Simulation summary

DFT-HSE06 gives P on Si's site next to a vacancy of C in 3C-SiC in F-43m (3C polytype, charge +2, spin 1/2, about C3v symmetry, nucleus: Si with 3 C at 1.84 to 1.86 Å, 3.27 Å from the atom with the most spin, mean of 3 alike) (remark: the isotropic part lacks core polarization) a principal ²⁹Si hyperfine value (smallest in size) of -28.7 MHz, a principal ²⁹Si hyperfine value (middle in size) of -30.1 MHz and a principal ²⁹Si hyperfine value (largest in size) of -53.1 MHz. DFT-HSE06 gives the Ti-Si pair (Ti<sub>Si</sub>–Si<sub>N</sub>) in β-Si<sub>3</sub>N<sub>4</sub> in P6<sub>3</sub>/m (charge +2, spin 3/2, on the N site with 3 Si at a mean 1.74 Å, about Cs symmetry, nucleus: Si with 4 N at 1.73 to 1.75 Å, 4.14 Å from the atom with the most spin, mean of 2 alike) (remark: the ground state is unsure; the isotropic part lacks core polarization) a principal ²⁹Si hyperfine value (smallest in size) of -5.46 MHz, a principal ²⁹Si hyperfine value (middle in size) of -5.65 MHz and a principal ²⁹Si hyperfine value (largest in size) of -7.05 MHz. DFT-HSE06 predicts that the In-Au pair (In<sub>Si</sub>–Au<sub>Si</sub>) in Si (charge 0, spin 1, about C3v symmetry, nucleus: Si with 3 Si at 2.34 to 2.36 Å and 1 Au at 2.40 Å, 2.4 Å from the atom with the most spin, mean of 3 alike) (remark: the ground state is unsure; the isotropic part lacks core polarization) has a principal ²⁹Si hyperfine value (smallest in size) of -21.5 MHz, a principal ²⁹Si hyperfine value (middle in size) of -21.9 MHz and a principal ²⁹Si hyperfine value (largest in size) of -67.0 MHz.